Calculated properties

r2SCAN gives a defect pair of Mg on the Si site and Sn on the Si site in alpha-quartz O2Si (P3221) (global-minimum configuration found for each charge state) (remark: not checked against measurements) a lowest diagonal component of the elastic dipole tensor in its principal axes, for charge state -2 and a Fermi level at the valence band edge (positive if it swells the crystal) of 0.9 eV, a middle of the three eigenvalues of the elastic dipole P, charge state q = -2, Fermi level pinned at the VBM, P > 0 for expansion of 5.8 eV and a largest principal value of the elastic dipole tensor in charge state -2 with the Fermi level at the VBM (positive for lattice expansion) of 11.5 eV.
r²SCAN+rVV10 predicts that a slab model of the orthorhombic Pca21 ZrO2 (100) surface (free-standing, 6 cation layers) (polar axis along c, 1×2 supercell, clean surfaces, 1 Mg substituting for Zr in the second cation layer, 1 O vacancy, both per 51 Å² supercell) (remark: not checked against measurements) has an energy of solution of Mg from B1 MgO, releasing monoclinic ZrO2 of 0.996 eV per Mg and a vacuum-level offset of the doped film minus that of the undoped film (dopant-side face relative to the opposite face) of 0.19 eV.
PBEsol on HSE06 geometries predicts that Tc on C's site in C (Fd-3m) (charge 0, spin 1/2, about D2d symmetry, nucleus: Tc with 12 C at 1.83 to 2.59 Å, part of the defect and with the most spin) (remark: not checked against measurements) has an eQV_zz/h for the technetium-99 nucleus of -44.5 MHz.
HSE06 gives P on In's site near the interface of Al2O3 on In-terminated InP(001) (3.0 Å into the InP from interface 1, the upper cation-terminated (001) face of InP against Al2O3, at a site bonded to 4 P) (remark: one site in one model; a metastable level; includes a wider rearrangement of the stack; this method missed its lab check) a +2/+1 CTL relative to the InP VBM of 0.96 eV, a thermodynamic transition level (+2/+1), energy below the conduction band edge of InP of 0.37 eV, a (+2/+1) charge transition level above the VBM of amorphous Al2O3 of 2.70 eV and an Ec − E(+2/+1), amorphous Al2O3 of 2.74 eV.
G0W0@ωB97X-D3(BJ)//ωB97X-D3(BJ) predicts that gaseous AgCl(PH3) (name: chloro(phosphine)silver) (remark: not checked against measurements) has a binding energy of occupied level 1 counted down from the HOMO, degenerate levels counted once of 9.5 eV, a binding energy of occupied level 2 counted down from the HOMO, degenerate levels counted once of 9.9 eV, a binding energy of occupied level 3 counted down from the HOMO, degenerate levels counted once of 11.4 eV, a binding energy of occupied level 4 counted down from the HOMO, degenerate levels counted once of 12.5 eV, a binding energy of occupied level 5 counted down from the HOMO, degenerate levels counted once of 12.8 eV and a binding energy of occupied level 6 counted down from the HOMO, degenerate levels counted once of 14.6 eV.
binary-encounter-Bethe (BEB) theory on G0W0 levels//ωB97X-D3(BJ) predicts that gaseous RuOCl3 (name: trichlorooxoruthenium) (remark: not checked against measurements) has an ionization rate constant Kiz for Maxwellian electrons at Te = 2 eV of 2.9e-16 m³/s, an ionization rate constant Kiz for Maxwellian electrons at Te = 3 eV of 2.8e-15 m³/s, an ionization rate constant Kiz for Maxwellian electrons at Te = 5 eV of 2e-14 m³/s and an ionization rate constant Kiz for Maxwellian electrons at Te = 10 eV of 1.1e-13 m³/s.
r²SCAN+rVV10 gives the reaction 1/2 I2(g) → I(surface) on initially bare Ir(100), after adsorbing 3.4 I per nm² (1.18 nm² cell) (remark: this method missed its lab check) an integral reaction energy at this coverage, averaged from zero coverage of -2.67 eV and a mean ΔE_rxn from 0.9 nm⁻² up to this coverage of -2.63 eV.
PBE0-D3(BJ)//ωB97X-D3(BJ) predicts that the protonolysis channel of the gas-phase IrCl3 + HN(CH3)2 reaction leading to Ir(N(CH3)2)Cl2 + HCl (remark: the same calculation in ωB97M-V missed its lab check on activation energies; strong spin-orbit coupling is left out) has a transition-state enthalpy relative to the separated reactants at 298 K for the triplet pathway of -32.8 kJ mol⁻¹.
LAK with a full core hole on r²SCAN geometries gives an O atom (neighbours Zn at 1.83 Å (which has 4 O), Zn at 1.90 Å (4 O), In at 2.04 Å (5 O)) in amorphous multicomponent oxide with In, Ga and Zn cations in a mole ratio of 1:1:2 (melt-quench model no. 6, without defects, 1 eV smearing, energy calibration from the experimental ZnO peak position) (remark: such values missed their lab check; a learned potential made the glass) a X-ray absorption onset E_onset at the O K edge (0.25 Mb criterion) of 531.88 eV, an O K-edge XAS centroid (528–548 eV) of 538.16 eV, an O K-edge XANES peak energy (peak 1 of 2) of 536.0 eV and a hν at the 2nd of 2 O K-edge absorption maxima of 541.9 eV.
r²SCAN with HSE06 band edges predicts that Ir on the Al site in Al7BN8 (Cm) (chemically ordered alloy, 4b site, 4 N neighbors, mean bond length 1.90 Å) has a highest stable defect charge state of 3 e and a lowest thermodynamically stable charge state of -4 e.
r²SCAN ΔSCF on r²SCAN+rVV10 geometries gives a C atom (bonded to 3 H and N; one of 8 alike) of intact adsorbed Ti(NMe2)4 on OH-terminated m-ZrO2(-111) (4.5 bridging OH nm⁻²) (θ = 0.75 nm⁻²) (remark: not checked against measurements; a bond of the surface opens) a carbon 1s core-level binding-energy shift relative to C bonded to 3 H and N in gaseous Ti[N(CH3)2]4, mean of 8 atoms of this kind of -0.84 eV, an initial-state part of the C 1s shift (relative to C bonded to 3 H and N in gaseous Ti(NMe2)4, a mean over 8 such atoms) of 0.43 eV and a final-state (screening) part of the C 1s shift (relative to C bonded to 3 H and N in gaseous Ti(NMe2)4, a mean over 8 such atoms) of -1.27 eV.
HSE06 (partly with r²SCAN force constants) + T-matrix and Boltzmann transport gives the B interstitial in Ge (charge state -1, free-carrier scattering neglected, defect concentration 1 × 10²⁰ cm⁻³) (remark: the same calculation in r2SCAN missed its lab check on dopants that give free carriers; rough, as its electronic state depends on the k-points) a phonon thermal conductivity at room temperature including only the defect's force-constant perturbation and not its mass of 31.3 W/(m·K).
r²SCAN+rVV10//rev-vdW-DF2 gives Ni(tmeda)(C2H5)Cl adsorbed on Al-terminated Ni2Al3(10-11) (tmeda: tetramethylethylenediamine) (remark: the same calculation in rev-vdW-DF2 missed its lab check; a bond is so stretched that an adsorbate may be little more than its pieces; a pose with a barely broken bond is lower; some starts fell apart, so it may be short-lived) a formation energy relative to Ni(s), CH4(g), NH3(g), HCl(g) and H2(g) of 4.47 eV.
r²SCAN + T-matrix and Boltzmann transport gives interstitial Cr in wurtzite AlN (P63mc) (charge +3, 3 unpaired electrons, no free-carrier scattering, averaged over directions) (remark: this method missed its lab check on dopants that give free carriers; the defect's scattering is probably a little low; leaves out scattering by the defect's spin or reorientation) a critical defect concentration for a 10% drop in κL at room temperature of 4.6e+18 per cm³ and a critical defect concentration for a 50% drop in κL at room temperature of 6.2e+19 per cm³.
r²SCAN+rVV10 predicts that a loss peak (mostly the twist of CH2 bonded to C and N) in the infrared difference spectrum (after less before, reacting groups only, field normal to the surface, 20 cm-1 line width) of the step N-Hf(NH2)(NEtMe)2* + NH3 → N-Hf(NH2)2(NEtMe)* + HNEtMe (earlier: Hf(NEtMe)4 binds at N-H and loses NEtMe as HNEtMe, then NH3 replaces the grafted group's NEtMe with NH2, releasing HNEtMe) on β-Si3N4(0001) (NH2: 6.0 nm⁻², NH: 6.0 nm⁻²) (cell area 1.5 nm²) (remark: such values missed their lab check in r2SCAN+rVV10; the product may have lower forms) has a harmonic normal-mode frequency of 1331 cm⁻¹.
r²SCAN+rVV10 gives the band of the bend of OH bonded to two Zn (the lower in wavenumber of 2 such; one mode per cell) at the reacting site after the step O-H* + Si(OEt)4 → O-Si(OEt)3* + EtOH on amorphous InGaZnO4 surface model (OH coverage = 6.9 nm⁻²) (cell area 1.2 nm²) (remark: such values missed their lab check in r2SCAN+rVV10; one small patch, and a learned potential made the glass; the product may have lower forms) a harmonic normal-mode frequency of 834 cm⁻¹ and an ω_harm (D in place of H) of 604 cm⁻¹.